A surface W atom (bonded to 2 H and 10 W, and to 2 B of the adsorbate; 0.1 Å above the adsorbate-free surface's top heavy atom) beside reacted B2H6 (split into BH3 (on W), BH2 (on W) and H (on W)) on W(110) (clean surface) (adsorbate coverage of 0.88 per nm²) was studied in r2SCAN+rVV10 (remark: other products may be lower), where its shortest W-H bond distance equals 1.89 Å, its largest bonded W–H distance equals 2.08 Å, its minimum bond distance r_min(W–W) equals 2.73 Å, its longest W-W bond distance equals 3.19 Å, its minimum substrate–adsorbate bond length d(W–B) equals 2.37 Å and its longest W–B bond length to the adsorbate equals 2.80 Å.